When Mg$_{6}$FeVO$_{8}$ (No. 65) is calculated with r2SCAN+U, the density of states effective mass for electrons is 4.3 mₑ, the conduction-band effective DOS at room temperature is 2.2e+20 per cm³, the separation between the lowest conduction band and the next one of the same spin is 0.03 eV, the hole eff. mass is 4.0 mₑ, the m$_{dh}$* is 5.5 mₑ and the effective density of states in the valence band at room temperature is 3.3e+20 per cm³.
We ran DFT (r2SCAN) on SmHoO2Se (P21/m) and found that its density of states effective mass for electrons is 1.2 mₑ, its conduction-band effective DOS at room temperature is 3.2e+19 per cm³, its gap to the next-higher conduction band is 0.00 eV, its hole eff. mass is 0.87 mₑ, its m$_{dh}$* is 2.4 mₑ and its effective density of states in the valence band at room temperature is 9.6e+19 per cm³.
When RbAg2AsSe4 (I222) is calculated with r2SCAN+rVV10, the density of states effective mass for electrons is 0.68 mₑ, the conduction-band effective DOS at room temperature is 1.4e+19 per cm³, the gap to the next-higher conduction band is 1.80 eV, the hole eff. mass is 0.40 mₑ, the m$_{dh}$* is 0.39 mₑ and the effective density of states in the valence band at room temperature is 6.2e+18 per cm³.
When C$_{10}$H$_{14}$FN$_{5}$O$_{5}$ (No. 4) is calculated with r2SCAN+rVV10, the density of states effective mass for electrons is 12 mₑ, the conduction-band effective DOS at room temperature is 1.1e+21 per cm³, the gap to the next-higher conduction band is 0.00 eV, the hole eff. mass is 8.8 mₑ, the m$_{dh}$* is 6.4 mₑ and the effective density of states in the valence band at room temperature is 4.1e+20 per cm³.
We ran r2SCAN+rVV10 on RbKCl6 (P2/m) and found that its density of states effective mass for electrons is 4.8 mₑ, its conduction-band effective DOS at room temperature is 2.6e+20 per cm³, its gap to the next-higher conduction band is 0.09 eV, its hole eff. mass is 4.1 mₑ, its m$_{dh}$* is 8.3 mₑ and its effective density of states in the valence band at room temperature is 6e+20 per cm³.
When SrRuO$_{3}$ (No. 12) is calculated with DFT (r2SCAN), the density of states effective mass for electrons is 6.8 mₑ, the conduction-band effective DOS at room temperature is 4.4e+20 per cm³, the gap to the next-higher conduction band is 0.00 eV, the hole eff. mass is 2.2 mₑ, the m$_{dh}$* is 8.1 mₑ and the effective density of states in the valence band at room temperature is 5.8e+20 per cm³.
When RbCuZrS$_{3}$ (No. 63) is calculated with DFT (r2SCAN), the density of states effective mass for electrons is 2.6 mₑ, the conduction-band effective DOS at room temperature is 1e+20 per cm³, the gap to the next-higher conduction band is 0.00 eV, the hole eff. mass is 0.69 mₑ, the m$_{dh}$* is 1.4 mₑ and the effective density of states in the valence band at room temperature is 4e+19 per cm³.
We ran r2SCAN+rVV10 on C$_{18}$H$_{20}$ (No. 14) and found that its density of states effective mass for electrons is 5.6 mₑ, its conduction-band effective DOS at room temperature is 3.3e+20 per cm³, its gap to the next-higher conduction band is 0.00 eV, its hole eff. mass is 9.8 mₑ, its m$_{dh}$* is 12 mₑ and its effective density of states in the valence band at room temperature is 1.1e+21 per cm³.
When TlAgNpSe3 (Cmcm) is calculated with r2SCAN+rVV10, the density of states effective mass for electrons is 6.4 mₑ, the conduction-band effective DOS at room temperature is 4e+20 per cm³, the separation between the lowest conduction band and the next one of the same spin is 0.00 eV, the hole eff. mass is 2.1 mₑ, the m$_{dh}$* is 1.8 mₑ and the effective density of states in the valence band at room temperature is 5.9e+19 per cm³.
We ran r2SCAN+rVV10 on C18H14N4O6Zn (P-1) and found that its density of states effective mass for electrons is 5.6 mₑ, its conduction-band effective DOS at room temperature is 3.3e+20 per cm³, its gap to the next-higher conduction band is 0.18 eV, its hole eff. mass is 14 mₑ, its m$_{dh}$* is 17 mₑ and its effective density of states in the valence band at room temperature is 1.7e+21 per cm³.
When Na$_{2}$UGeTe$_{4}$ (No. 10) is calculated with r2SCAN+rVV10, the density of states effective mass for electrons is 4.0 mₑ, the conduction-band effective DOS at room temperature is 2e+20 per cm³, the separation between the lowest conduction band and the next one of the same spin is 0.21 eV, the exchange splitting between the conduction band minima of the two spin channels is 0.95 eV, the hole eff. mass is 0.96 mₑ and the m$_{dh}$* is 2.4 mₑ.
We ran r2SCAN+U on NiTeO$_{3}$ (No. 62) and found that its density of states effective mass for electrons is 5.1 mₑ, its conduction-band effective DOS at room temperature is 2.9e+20 per cm³, its separation between the lowest conduction band and the next one of the same spin is 0.00 eV, its hole eff. mass is 2.3 mₑ, its m$_{dh}$* is 3.4 mₑ and its effective density of states in the valence band at room temperature is 1.6e+20 per cm³.
We ran DFT (r2SCAN) on HfF$_{4}$ (No. 141) and found that its density of states effective mass for electrons is 15 mₑ, its conduction-band effective DOS at room temperature is 1.5e+21 per cm³, its gap to the next-higher conduction band is 0.22 eV, its hole eff. mass is 3.1 mₑ, its m$_{dh}$* is 4.2 mₑ and its effective density of states in the valence band at room temperature is 2.2e+20 per cm³.
We ran r2SCAN+rVV10 on ZnInAlTeSe$_{3}$ (No. 1) and found that its density of states effective mass for electrons is 0.19 mₑ, its conduction-band effective DOS at room temperature is 2e+18 per cm³, its gap to the next-higher conduction band is 0.79 eV, its hole eff. mass is 0.48 mₑ, its m$_{dh}$* is 1.0 mₑ and its effective density of states in the valence band at room temperature is 2.5e+19 per cm³.
We ran DFT (r2SCAN) on Sr4MgFe2O6S2 (P-4m2) and found that its density of states effective mass for electrons is 13 mₑ, its conduction-band effective DOS at room temperature is 1.2e+21 per cm³, its separation between the lowest conduction band and the next one of the same spin is 0.00 eV, its hole eff. mass is 1.9 mₑ, its m$_{dh}$* is 4.1 mₑ and its effective density of states in the valence band at room temperature is 2.1e+20 per cm³.
When C$_{10}$H$_{13}$NO$_{5}$ (No. 2) is calculated with r2SCAN+rVV10, the density of states effective mass for electrons is 6.8 mₑ, the conduction-band effective DOS at room temperature is 4.5e+20 per cm³, the gap to the next-higher conduction band is 0.02 eV, the hole eff. mass is 3.2 mₑ, the m$_{dh}$* is 3.7 mₑ and the effective density of states in the valence band at room temperature is 1.8e+20 per cm³.
When ZnGe2VO6 (P21/c) is calculated with r2SCAN+U, the density of states effective mass for electrons is 0.44 mₑ, the conduction-band effective DOS at room temperature is 7.2e+18 per cm³, the separation between the lowest conduction band and the next one of the same spin is 1.56 eV, the m$_{dh}$* is 23 mₑ, the effective density of states in the valence band at room temperature is 2.7e+21 per cm³ and the valence-band separation E$_{v1}$ − E$_{v2}$ within the VBM spin channel is 0.00 eV.
When KErIn$_{2}$Br$_{6}$ (No. 146) is calculated with r2SCAN+rVV10, the density of states effective mass for electrons is 3.8 mₑ, the conduction-band effective DOS at room temperature is 1.9e+20 per cm³, the gap to the next-higher conduction band is 0.12 eV, the hole eff. mass is 3.4 mₑ, the m$_{dh}$* is 3.5 mₑ and the effective density of states in the valence band at room temperature is 1.6e+20 per cm³.
We ran r2SCAN+rVV10 on C$_{4}$H$_{11}$NO$_{2}$S (No. 31) and found that its density of states effective mass for electrons is 1.2 mₑ, its conduction-band effective DOS at room temperature is 3.3e+19 per cm³, its gap to the next-higher conduction band is 0.74 eV, its hole eff. mass is 1.7 mₑ, its m$_{dh}$* is 2.0 mₑ and its effective density of states in the valence band at room temperature is 7.1e+19 per cm³.
We ran r2SCAN+U on LiCaCoF$_{6}$ (No. 15) and found that its density of states effective mass for electrons is 30 mₑ, its conduction-band effective DOS at room temperature is 4.1e+21 per cm³, its separation between the lowest conduction band and the next one of the same spin is 0.20 eV, its hole eff. mass is 12 mₑ, its m$_{dh}$* is 8.7 mₑ and its effective density of states in the valence band at room temperature is 6.4e+20 per cm³.
When K2PbSnCl6 (R3) is calculated with r2SCAN+rVV10, the density of states effective mass for electrons is 4.8 mₑ, the conduction-band effective DOS at room temperature is 2.6e+20 per cm³, the gap to the next-higher conduction band is 0.00 eV, the hole eff. mass is 0.90 mₑ, the m$_{dh}$* is 0.86 mₑ and the effective density of states in the valence band at room temperature is 2e+19 per cm³.
When BaSiO$_{3}$ (No. 166) is calculated with DFT (r2SCAN), the density of states effective mass for electrons is 0.45 mₑ, the conduction-band effective DOS at room temperature is 7.5e+18 per cm³, the gap to the next-higher conduction band is 1.49 eV, the hole eff. mass is 2.3 mₑ, the m$_{dh}$* is 2.1 mₑ and the effective density of states in the valence band at room temperature is 7.5e+19 per cm³.
We ran DFT (r2SCAN) on Cs$_{3}$AuGe$_{4}$ (No. 59) and found that its density of states effective mass for electrons is 1.2 mₑ, its conduction-band effective DOS at room temperature is 3.3e+19 per cm³, its gap to the next-higher conduction band is 0.00 eV, its hole eff. mass is 0.53 mₑ, its m$_{dh}$* is 3.6 mₑ and its effective density of states in the valence band at room temperature is 1.7e+20 per cm³.
When UIn2Br6 (P21/c) is calculated with r2SCAN+U, the density of states effective mass for electrons is 19 mₑ, the conduction-band effective DOS at room temperature is 2e+21 per cm³, the separation between the lowest conduction band and the next one of the same spin is 0.00 eV, the exchange splitting between the conduction band minima of the two spin channels is 0.95 eV, the hole eff. mass is 4.0 mₑ and the m$_{dh}$* is 6.5 mₑ.
When NiCr$_{3}$(OH)$_{6}$Cl$_{2}$ (No. 166) is calculated with r2SCAN+U, the density of states effective mass for electrons is 5.9 mₑ, the conduction-band effective DOS at room temperature is 3.6e+20 per cm³, the separation between the lowest conduction band and the next one of the same spin is 0.03 eV, the exchange splitting between the conduction band minima of the two spin channels is 0.32 eV, the hole eff. mass is 16 mₑ and the m$_{dh}$* is 20 mₑ.
When Cs3Ca2PaS6 (C2/m) is calculated with r2SCAN+rVV10, the density of states effective mass for electrons is 20 mₑ, the conduction-band effective DOS at room temperature is 2.3e+21 per cm³, the gap to the next-higher conduction band is 0.16 eV, the hole eff. mass is 2.7 mₑ, the m$_{dh}$* is 4.5 mₑ and the effective density of states in the valence band at room temperature is 2.4e+20 per cm³.
When K2Bi2SeS3 (P1) is calculated with r2SCAN+rVV10, the density of states effective mass for electrons is 0.75 mₑ, the conduction-band effective DOS at room temperature is 1.6e+19 per cm³, the gap to the next-higher conduction band is 0.07 eV, the hole eff. mass is 1.5 mₑ, the m$_{dh}$* is 1.9 mₑ and the effective density of states in the valence band at room temperature is 6.4e+19 per cm³.
We ran r2SCAN+rVV10 on Na$_{3}$Dy$_{2}$TmTe$_{6}$ (No. 12) and found that its density of states effective mass for electrons is 1.3 mₑ, its conduction-band effective DOS at room temperature is 3.6e+19 per cm³, its gap to the next-higher conduction band is 0.33 eV, its hole eff. mass is 0.51 mₑ, its m$_{dh}$* is 1.0 mₑ and its effective density of states in the valence band at room temperature is 2.7e+19 per cm³.
We ran DFT (r2SCAN) on CsNaOs$_{2}$O$_{8}$ (No. 164) and found that its density of states effective mass for electrons is 11 mₑ, its conduction-band effective DOS at room temperature is 8.8e+20 per cm³, its separation between the lowest conduction band and the next one of the same spin is 0.09 eV, its hole eff. mass is 28 mₑ, its m$_{dh}$* is 15 mₑ and its effective density of states in the valence band at room temperature is 1.5e+21 per cm³.
We ran r2SCAN+rVV10 on AgIn$_{2}$SbTe$_{2}$ (No. 36) and found that its density of states effective mass for electrons is 0.086 mₑ, its conduction-band effective DOS at room temperature is 6.3e+17 per cm³, its gap to the next-higher conduction band is 0.35 eV, its hole eff. mass is 0.62 mₑ, its m$_{dh}$* is 1.7 mₑ and its effective density of states in the valence band at room temperature is 5.7e+19 per cm³.
When Cd4MnSeS4 (I-4) is calculated with r2SCAN+rVV10, the density of states effective mass for electrons is 0.19 mₑ, the conduction-band effective DOS at room temperature is 2.1e+18 per cm³, the separation between the lowest conduction band and the next one of the same spin is 1.31 eV, the hole eff. mass is 1.6 mₑ, the m$_{dh}$* is 3.2 mₑ and the effective density of states in the valence band at room temperature is 1.4e+20 per cm³.
We ran r2SCAN+rVV10 on C$_{4}$H$_{8}$Li$_{2}$N$_{8}$O$_{10}$ (No. 2) and found that its density of states effective mass for electrons is 9.6 mₑ, its conduction-band effective DOS at room temperature is 7.4e+20 per cm³, its gap to the next-higher conduction band is 0.35 eV, its hole eff. mass is 7.5 mₑ, its m$_{dh}$* is 5.9 mₑ and its effective density of states in the valence band at room temperature is 3.6e+20 per cm³.